Calculated properties

crystal & space group & method & remark & energy of mixing from Ba3SrO4 and Pb3SrO4 in the Cmmm structure [meV/atom] \\
\hline
orthorhombic ordered Ba$_{0.5}$Sr$_{0.5}$PbO$_2$ & Cmmm & r²SCAN+rVV10 & doubtful: the cell and its end members may not have kept one structure & -28.43 \\
orthorhombic SrPbBa$_2$O$_4$ & Cmmm & DFT-r2SCAN & doubtful: the cell and its end members may not have kept one structure & -2.001 \\